[GGA-PBEsol] orthorhombic Sc2Co3Ir3B4 in Cmmm: energy of formation = -0.61 eV per atom
[HSE] MnTe in I-4m2: lattice constant a = 4.528 Å, lattice constant c = 6.329 Å, density = 4.672 g/cm³, mean distance to the nearest neighbour = 2.762 Å [lab value: MnTe (α, NiAs type, P63/mmc): density = 6.062 g/cm³ (298 K, X-ray unit cell volume)]
[LAK] V2GaC in R3m: density of states within about 0.2 eV of the Fermi level = 0.522 states/eV per atom, mean Fermi velocity = 3.324 10⁵ m/s
[PET-OMAD-S (machine-learned potential)] hexagonal SrCuSn in P63/mmc (remark: without LO-TO splitting): top optical phonon = 193 cm⁻¹
[r²SCAN] cubic IrAsS in P213, with the lattice vectors of IrSbS (remark: without LO-TO splitting): top optical phonon = 327 cm⁻¹
[r²SCAN] cubic PbZn3Te4 in P-43m: energy of formation = -0.39 eV per atom
[GGA-PBEsol] rhombohedral Ir2Cu2Ni in R-3m: volume = 12.5 Å³ per atom
[PET-OMat-S (machine-learned potential)] MgHg2Te3 in Imm2: energy of formation = -0.39 eV per atom
[SevenNet-0+D3(BJ) (machine-learned potential)] orthorhombic titanium orthosilicate in C2221: lowest optical phonon at the zone centre (negative if imaginary) = -51.14 cm⁻¹
[LDA] cubic Sr3GaO in Pm-3m (remark: without LO-TO splitting): top optical phonon = 262 cm⁻¹
[GGA-PBEsol] rhombohedral La6MoSe12 in R-3 (remark: doubtful: the gap is so narrow that the bands may be crossed or inverted): calculated smallest direct gap = 0.266 eV
[r²SCAN] In2Ga2As3Sb in P3m1: lattice constant a = 4.228 Å, lattice constant c = 14.05 Å, density = 5.463 g/cm³, mean distance to the nearest neighbour = 2.554 Å, shortest distance from As to its first shell of neighbours = 2.471 Å, longest distance from As to its first shell of neighbours = 2.631 Å